Y2ScAlO6 (P21/c), at 300 K by r²SCAN => κ_L along a 6.9 W/(m K), lattice thermal conductivity along the b axis 6.4 W/(m K), lattice thermal conductivity along [001] 6.9 W/(m K)
K₂Cd₂Ge₂O₇ (P-31m) by r²SCAN (remark: has imaginary modes; without LO-TO splitting) => highest Γ-point phonon frequency 885 cm^-1
Ca₂MgO₃ (P-3m1) by r²SCAN => distance between the nearest magnesium and oxygen atoms 2.22 angstrom, distance between the nearest calcium and oxygen atoms 2.35 angstrom
V₂WO₈ (Cm) by r²SCAN => second-order elastic constant C44 37.4 GPa, second-order elastic constant C55 50.4 GPa, second-order elastic constant C66 58.1 GPa, second-order elastic constant C15 7.8 GPa, second-order elastic constant C25 -4.1 GPa, second-order elastic constant C35 -2.2 GPa
Rb₆O₂Se (P31m), 300 K by r2SCAN+rVV10 => κ-weighted median phonon group velocity for transport along the least conductive direction 0.96 km s⁻¹, median lifetime of heat-carrying phonons along the direction of lowest thermal conductivity 8.4 ps
GaAl₇O₁₂ (R-3), hole transport by HSE06+SOC => thermoelectric power at 300 K and a carrier density of 1e+18 cm⁻³ 744 uV/K, thermoelectric power at 300 K and a carrier density of 1e+19 cm⁻³ 546 uV/K, thermoelectric power at 300 K and a carrier density of 1e+20 cm⁻³ 348 uV/K, thermoelectric power at 300 K and a carrier density of 1e+21 cm⁻³ 155 uV/K
Ba₂CrMoO₆ (I4/mmm) by r2SCAN+U => formation energy relative to the convex hull 14 meV/atom, D_calc 6.68 g/cm³
MnP₂O₆ (manganese(II) metaphosphate) (C2/c) by r2SCAN+U => highest phonon frequency ω_max 1350 cm^-1, highest long-wavelength LO phonon frequency ω_LO 1328 cm^-1, average phonon wavenumber 516 cm^-1, Debye temperature from the first moment of the phonon density of states 990 K, max. phononic bandgap width 98 cm^-1, zero-point vibrational energy 96.0 meV/atom
Hf3ZrO8 (P-1) by r²SCAN => ε_s 18.2
GaAl3N4 (Cm), at 300 K by r²SCAN => median MFP of heat-carrying phonons 570 nm, median speed of heat-carrying phonons 5.1 km s⁻¹, median lifetime of heat-carrying phonons 93 ps
BiScS₃ (R3c) by r²SCAN => maximum Pockels coefficient r_max 7.93 pm/V, largest EO figure of merit n³r 226 pm/V, maximum electro-optic figure of merit n³r/ε (ε along the field) 6.01 pm/V
ruarsite (RuAsS) (P21/c), holes by r2SCAN+SOC (remark: The undoped crystal's own electrons and holes change the coefficient by 10 μV/K or more up to 10¹⁹ per cm³ at 900 K, and the second set's often at heavier doping and lower temperature too. Those values hang on the gap, and on giving electrons and holes the same relaxation time. r2SCAN usually makes a gap too narrow. HSE06 gives these bands a gap of 1.51 eV) => thermoelectric power at 900 K and a carrier density of 1e+18 cm⁻³ 314 uV/K, thermoelectric power at 900 K and a carrier density of 1e+19 cm⁻³ 592 uV/K, thermoelectric power at 900 K and a carrier density of 1e+20 cm⁻³ 415 uV/K, thermoelectric power at 900 K and a carrier density of 1e+21 cm⁻³ 219 uV/K